HSE06-D3(BJ)//r2SCAN+rVV10 predicts that the reaction Si2H6(g) → SiH3* + SiH3* (dissociative adsorption) at two atoms of one trimer (bare As and bare As) on clean GaAs(111)B-(2×2) surface (1.66 nm² cell) (remark: not checked against measurements) has an adsorption energy of the reactant before it reacts (negative values mean binding) of -0.62 eV and an energy of the product relative to the separated reactants of -0.74 eV.
DD-PBE0 on HSE06 geometries gives substitutional Ge on the Si site complexed with substitutional B on the C site in 4H-carborundum (4H polytype, charge 0, spin 1/2, on the hexagonal site of Si and the quasi-cubic site of C, about C1 symmetry, nucleus: Ge with 3 C at 1.94 to 1.99 Å and 1 B at 2.01 Å, part of the defect, 2.01 Å from the atom with the most spin) (remark: the isotropic part lacks core polarization) a ⁷³Ge isotropic HF parameter a of -1.38 MHz and a ⁷³Ge anisotropic hf coupling A_aniso (A∥ = A_iso + 2A_aniso) of -6.76 MHz.
binary-encounter-Bethe (BEB) theory on G0W0 levels//ωB97X-D3(BJ) predicts that gaseous AlCl2(NSi2H6) (name: dichloro(disilylamido)aluminium) (remark: not checked against measurements) has a total EI cross section (12 eV) of 0.177 Å², a total EI cross section (15 eV) of 2.55 Å², a total EI cross section (20 eV) of 7.64 Å², a total EI cross section (30 eV) of 14.3 Å², a total EI cross section (50 eV) of 19.1 Å² and a total EI cross section (70 eV) of 19.6 Å².
HSE06+D3(BJ) gives a near-interfacial H_i defect in the a-SiO2/single-layer MoS2 heterostructure (0.4 Å into the monolayer MoS2 from interface 1, bonded to 1 O at charge +1, bonded to 1 S at charge -1) (remark: one site in one model; a metastable level; this method missed its lab check) a trap level Et(0/-1) measured from EV of the MoS2 monolayer of 1.80 eV, a depth of the (0/-1) trap level below the conduction band edge of monolayer MoS2 of 0.32 eV, an E(0/-1) − EV, with EV of amorphous SiO2 of 4.50 eV and an EC − Et (0/-1, a-SiO2) of 2.98 eV.
optB86b-vdW on r2SCAN geometries predicts that substitutional Pt on the Os site in intermetallic OsAl [Pm-3m] (rich limits set by the pure elements or spontaneous vacancies, ignoring other compounds) (remark: not checked against measurements) has a heat of solution of bulk platinum at the Os-rich limit of -1.59 eV and a heat of solution of bulk platinum at the Al-rich limit of -2.32 eV.
HSE06 gives N on O's site near the interface of amorphous HfO2 on amorphous InGa3Zn2O8 (5.5 Å into the amorphous HfO2 from interface 1, at a site bonded to 4 Hf) (remark: one site in one model; includes a wider rearrangement of the stack; not converged with the cell's size; this method missed its lab check) an effective correlation energy U_eff at charge state +4 of 0.65 eV and an effective correlation energy U_eff at charge state +3 of -0.58 eV.
r2SCAN+rVV10 gives the etch step (*O)2SiF2 + HF(g) + NH3(g) → (*O)SiF3 + *OH + NH3(g) (HF breaking the Si-O back bond, with NH3 as the proton's relay) on α-quartz SiO2(0001) with 9.7 F per nm² (1.44 nm² cell) (remark: not checked against measurements; a better way to the gas may need less) an E_des of the gaseous product of 0.78 eV.
PBEsol on HSE06 geometries predicts that antisite Si on the Hf sublattice complexed with substitutional La on the Hf site in HfSiO4 (hafnium(IV) silicate) [I4_1/amd] (charge -2, spin 1/2, about C1 symmetry, nucleus: La with 8 O at 2.29 to 2.46 Å, part of the defect, 3.29 Å from the atom with the most spin) (remark: the isotropic part lacks core polarization) has an A_iso(¹³⁹La) of 8.40 MHz and a b(¹³⁹La) (A∥ = a_iso + 2b) of 0.99 MHz.
r2SCAN gives an O atom (bonded to 2 In and 2 Zn; 3.71 Å from the defect) at an O vacancy holding two H (charge +2; as one H on metal and a hydroxyl; the missing O was bonded to 2 In and 2 Zn; nearest metals Zn at 1.9 Å, In at 2.4 Å, Zn at 2.7 Å, In at 2.7 Å and Zn at 3.1 Å) in a-In-Zn-O (cation ratio In:Zn = 1:2) (remark: such values missed their lab check; a learned potential made the glass) a ¹⁷O C_Q of 2.76 MHz and an EFG tensor asymmetry of 0.56.
PBEsol gives La diffusion along the Σ11 [1-10] symmetric tilt boundary with a (113) boundary plane in fcc Rh (remark: the same calculation in r2SCAN missed its lab check) a segregation energy relative to the most stable site in bulk Rh (negative = favourable) of -1.56 eV.
LDA predicts that La/N co-doped BaZrO3 perovskite (1 La replacing Ba and 1 N replacing O per 8 f.u.) (lowest arrangement found, stress-free, space group P1, pseudocubic axes a ≤ b ≤ c) (remark: not checked against measurements; functionals disagree on whether it's polar; the cell is polar, so this may be a frozen ferroelectric's response; includes local shifts around the defects) has an ionic polarisation using formal charges of 5.7 μC/cm².
r2SCAN predicts that substitutional Cl on an Al site at the metastable Al-terminated θ-CuAl2(001)/N-terminated WC-type TaN(0001) coincidence interface (substituting on the most open Al site, one solute atom per 1.08 nm², matched at 3:15 surface cells, rotated by 15°, TaN strained by 0.1% and -3.7%) (remark: not checked against measurements; an idealized interface, with no sites tried inside the TaN; the clean interface may be only metastable; may depend strongly on the coverage; a lower structure may exist) has an impurity segregation energy with respect to a substitutional lattice site in bulk CuAl2 (negative if bound) of -0.68 eV.
r2SCAN on HSE06 geometries gives substitutional Co on the Ga site in α-gallium mononitride (charge +1, spin 5/2, about C3v symmetry, nucleus: Ga with 4 N at 1.94 to 1.99 Å, 3.2 Å from the atom with the most spin, mean of 3 alike) (remark: the isotropic part lacks core polarization; in a test radical the isotropic part was over 25% off the all-electron value) an isotropic hyperfine parameter a(⁶⁹Ga) of -1.57 MHz and a ⁶⁹Ga anisotropic hyperfine parameter b (A∥ = a + 2b) of 1.60 MHz.
ωB97M-V//ωB97X-D3(BJ) predicts that the gas-phase dissociation TePh2⁺ → TePh + Ph⁺ (remark: not checked against measurements) has an E_diss at 0 K of 3.40 eV.
rev-vdW-DF2 gives the oxygen atom adsorbed on the Si termination of ZrSi2(021) (axes c < a < b, 1.6 O atoms/nm², most stable site) a largest atomic displacement in the host lattice of 0.27 Å and a host-lattice strain energy of 0.29 eV.
harmonic transition-state theory on rev-vdW-DF2 predicts that the reaction Hf(CH3)2(NH3)Cp2* → Hf(CH3)2Cp2* + NH3* on Hf/N-terminated HfN(100) (remark: this method missed its lab check on barriers; an adsorbed state has a lower form, perhaps behind a barrier; no saddle was found on the path) has a base-10 logarithm of the per-site reverse rate constant in s⁻¹ at 300 °C and unit coverages of 13.1.
one-shot HSE06 on r2SCAN+rVV10 orbitals and geometries predicts that an isolated slab with 6 metal-atom layers built from bulk P21/c ZrO2 in the (-111) orientation (bare, doped with 2 Lu for Zr and 1 O vacancy per 44 Å² cell, dopants in the second cation layer) (remark: not checked against measurements; includes a move of the O vacancy to the surface; the k-mesh can miss a band edge; 4f levels left out) has an ionization potential (IP) at the face nearest the dopants of 6.88 eV, an IE (face away from the dopants) of 7.59 eV, an electron affinity Eea of the film face nearer the dopant atoms of 1.79 eV, an EEA at the face opposite the dopant side of 2.50 eV and a theoretical Eg (counting any surface states) of 5.1 eV.
HSE06 gives substitutional Sr on the Al site in ordered AlSb0.125As0.875 [F-43m] (an ordered alloy, on the 16e site with 4 As neighbours at a mean 2.48 Å) a d_min(Sr–As), q = 0 of 2.86 Å, a displacement of Sr from the lattice site in charge state 0 of 0.50 Å, a d_min(Sr–As), q = -1 of 2.87 Å and a displacement of Sr from the lattice site in charge state -1 of 0.06 Å.
PBEsol on r2SCAN+rVV10 geometries predicts that a free-standing HfO2 slab (parent phase: non-polar orthorhombic Pbcn, orientation: (010), cation layers: 6) (indexed on a 4.9 × 5.7 × 5.2 Å cell, with 2 H2O taken up on each face per 25 Å² cell) (remark: not checked against measurements; it may have no barrier to the lower form; only metastable) has a total energy referenced to the bulk monoclinic (P21/c) crystal and isolated H2O molecules at T = 0 K of 75.1 meV per cation.
ωB97M-V/SMD//B3LYP-D4 with 12 explicit outer waters plus a DLPNO-CCSD(T) correction found without them gives the aqueous equilibrium [Au(C2HO4)(H2O)] ⇌ [Au(C2O4)(H2O)]⁻ + H⁺ (ligand, in any protonation state: oxalate) (remark: the same calculation in ωB97M-V/SMD missed its lab check; the method's mean absolute error on like measurements is 1.9 log units) a pK_a at 25 °C of 1.4.
HSE06 (relaxed in HSE06) predicts that F_i in a-In-Ga-O (In:Ga = 3:1) (remark: a learned potential made the glass; not checked against measurements; a lower hop is often missed; one hop doesn't show how mobile it is) has a site-to-site σ of the lowest single-hop barrier, F moving in charge state -1 of 0.44 eV.
one-shot HSE06 on r2SCAN+rVV10 orbitals and geometries gives a freestanding anatase (I41/amd) TiO2 (101) slab with 6 cation layers (2×1 cell, bare, doped with 2 In for Ti and 1 O vacancy per 39 Å² cell, dopants in the middle layers) (remark: not checked against measurements; one-shot gaps come out too wide in this compound; the k-mesh can miss a band edge) a mean electron affinity of the two faces of 4.04 eV and a theoretical Eg (counting any surface states) of 4.4 eV.
harmonic transition-state theory on rev-vdW-DF2 gives the reaction chd* → cyclo[CH2CHCHCHCHCH]* + H* on Ir(111) precovered with 1.9 (MeCp) per nm² (1.61 nm² cell, chd: 1,3-cyclohexadiene) (remark: this method missed its lab check on clean surfaces' barriers; any barrier to entering the layer is left out; may be too fast, as any rise to the separated fragments isn't counted) a log10 of the reactive sticking probability at 300 °C, assuming no blocking by the layer of 0.0.
r2SCAN+rVV10 gives the reaction Y-O + NH3 → Y-NH2 + H-O of one molecule with one Y-O bond in Y2O3 (amorphous) (at one 2.33 Å bond picked for a low product, with the attacked Y bonded to 7 O, and the leaving O to 4 Y at angles of 103°, 132° and 139° to the bond) (remark: not checked against measurements; a learned potential made the glass; other bonds change too; the search is unsure in glasses with a metal; includes a lasting rearrangement of the glass) an energy of the pre-reaction complex relative to the gas-phase molecule and the bare glass of 0.16 eV.
LAK on r2SCAN geometries gives a Zn atom (bonded to 4 O; 3.09 Å from the defect) at an O vacancy with one H 2.4 Å away (charge -1; as H on metal; the missing O was bonded to 3 In and 1 Ga; the metals nearest to the vacant site are Ga at 1.4 Å, In at 1.9 Å, In at 2.1 Å, In at 2.5 Å and Ga at 3.4 Å) in a-InGaZnO4 (remark: such values missed their lab check; a learned potential made the glass; it may ionize in a larger cell; metals trap two of the electrons, and in HSE06 such forms are almost never as stable as charge +1) a nuclear quadrupole coupling constant C_Q of ⁶⁷Zn of -17.4 MHz.
r2SCAN-D4/SMD//B3LYP-D4 predicts that the aqueous cleavage of the Ge-O bond of Ge(OGeH3)2(OH)-OGeH3 (a cluster model of GeO2) by water (3 further explicit waters, in pure water, associative path) (remark: this method missed its lab check; the change with temperature is unreliable) has a log10 of the Eyring rate constant per bond (s⁻¹) in pure water at 80 °C of 4.0 and a log10 of the Eyring rate constant per bond (s⁻¹) in pure water at 160 °C of 3.8.
r2SCAN+rVV10 gives Sn-doped tetragonal Hf0.5Zr0.5O2 (P42/nmc) with 6.25% of the cation sites substituted (clamped to the polar phase's (001) plane at -2% biaxial strain, in its own lowest orientation, one quasi-random Hf15Zr15Sn2O64 cell) (remark: this method missed its lab check) a ΔE vs. polar Pca21 film of 43.9 meV per formula unit.
HISS gives substitutional Bi on the Si site in Si2N2O (disilicon dinitride oxide) [Cmc2_1] (net spin 1 μB at charge -2 and 0 μB at charge -3, in a metastable form at charge -2) (remark: it has rearranged away from the named sites; one charge is never the lowest (negative U); the same atoms are lower as another defect; one vibration describes it poorly; such barriers missed their lab check, and real ones can be far lower) a classical thermal barrier for electron capture from the 1D configuration-coordinate model, starting charge state -2 of 0.16 eV and a Marcus electron-capture barrier, q = -2 of 0.00 eV.
rev-vdW-DF2//r2SCAN+rVV10 gives the reaction F* + H* → HF (ligand's removal by adsorbed hydrogen; following HF → F* + H*) on clean Pt(111) (1.07 nm² cell) (remark: not checked against measurements; its electronic state is in doubt) a reaction energy ΔEr to the isolated products of -0.38 eV, a ΔEr to the adsorbed product state, prior to desorption of -0.53 eV and a ΔE_des of the gaseous product of 0.15 eV.
r2SCAN on HSE06 geometries gives substitutional Ru on the Ti site in tetragonal strontium titanium oxide (charge +2, spin 1, about C1 symmetry, nucleus: Ru with 6 O at 1.86 to 1.97 Å, part of the defect and with the most spin) (remark: transition-metal guests' couplings missed their lab check; some of the distortion may be the host's own; the orbital term is left out, and may be large) a one third of the trace of the ¹⁰¹Ru hyperfine tensor of 62.8 MHz and an axial HFC constant b for Ru-101 (A_parallel = a + 2b) of -13.6 MHz.
ωB97X-D3(BJ) predicts that the gas-phase protonolysis TS for MoBr4 + H2O2 → Mo(OOH)Br3 + HBr (triplet path) has an interatomic distance R(H-Br) of the incipient bond of 1.58 Å and a Mayer bond order of the forming H-Br bond of 0.66.
r2SCAN+rVV10//rev-vdW-DF2 predicts that the reaction Ni(iPr-dad)2* → Ni(CH3CH(CH3)NCHCHNC(CH3)CH3)(iPr-dad)* + H* on Al/Ni-terminated NiAl(110) precovered with 8.5 H per nm² (1.64 nm² cell, iPr-dad: 1,4-diisopropyl-1,4-diazabutadiene) (remark: the same calculation in rev-vdW-DF2 missed its lab check on clean surfaces' barriers) has a reaction barrier measured from the adsorbed reactant of 0.53 eV and a coverage-induced shift of the transition-state energy from its clean-surface value, both relative to the gas phase of 0.47 eV.